Q: What does r2SCAN and r2SCAN+rVV10 give for MgCu₂SiTe₃S in Cm?
A: The electronic permittivity is 8.49, the ionic permittivity is 1.91, the refractive index is 2.91, the birefringence is 0.201, the reflectance below the gap is 0.239 and the electronic polarisability is 33.9 Å³ per formula unit.

Task: estimate the r²SCAN result for Ba3Hf2O5S2 in I4/mmm (at 300 K).
Answer: lattice thermal conductivity within one 100 nm grain (a) 4.5 W/(m K), lattice thermal conductivity within one 100 nm grain (b) 4.5 W/(m K) and lattice thermal conductivity within one 100 nm grain (c) 1.2 W/(m K)